First-principles data

amorphous In-Zn-O with In:Zn = 1:1, O atom (bonded to 2 In and 2 Zn; 2.70 Å from the defect) (the lower in coupling of 2 such) at an O vacancy with one H 4.6 Å away (charge -1; as H on metal; the missing O was bonded to 3 In and 1 Zn; the metals nearest to the vacant site are In at 1.7 Å, In at 2.3 Å, In at 2.5 Å, In at 2.5 Å and Zn at 3.5 Å) / r2SCAN meta-GGA (remark: such values missed their lab check; a learned potential made the glass; it may ionize in a larger cell; metals trap two of the electrons, and in HSE06 such forms are almost never as stable as charge +1) / quadrupole coupling C_Q of ¹⁷O: -1.99 MHz / field-gradient asymmetry η: 0.67
the aqueous cleavage of the Si-O bond of Si(OSiH3)F2-OSiH3 (a cluster model of SiO2) by OH⁻, 6 further explicit waters, etchant at 1 mol/L, associative path / LC-ωPBE-D3(BJ)/SMD//B3LYP-D4 (remark: this method missed its lab check) / Gibbs energy of the third intermediate relative to the separated reactants (adduct, 25 °C): 7.7 kJ/mol / Gibbs energy of the fourth transition state relative to the separated reactants (H transfer, 25 °C): 10.3 kJ/mol / Gibbs energy of the fourth intermediate relative to the separated reactants (adduct, 25 °C): 3.1 kJ/mol / Gibbs energy of the fifth intermediate relative to the separated reactants (adduct, 25 °C): 0.7 kJ/mol / Gibbs energy of the product complex relative to the separated reactants (25 °C): -36.3 kJ/mol